{"compound": "AsPtSr", "system": "slab model of the (11-20) surface, about 11 Å thick (on the ordered crystal's own axes), with Ba for the outermost Sr", "method": "PBEsol", "density of electronic states g(E) within roughly 0.2 eV on either side of the Fermi level [states/eV per atom]": 0.460}
{"compound": "VMo", "space_group": "Pm-3m", "system": "(110) surface, 8.6 Å film", "method": "LDA", "density of electronic states g(E) within roughly 0.2 eV on either side of the Fermi level [states/eV per atom]": 0.956}
{"compound": "H6K2NiPd", "space_group": "P-3m1", "method": "GAM", "density of electronic states g(E) within roughly 0.2 eV on either side of the Fermi level [states/eV per atom]": 0.100}
{"compound": "CuGaLa(10-10) surface", "space_group": "P-62m", "system": "12.2 Å film", "method": "PBEsol", "density of electronic states g(E) within roughly 0.2 eV on either side of the Fermi level [states/eV per atom]": 0.738}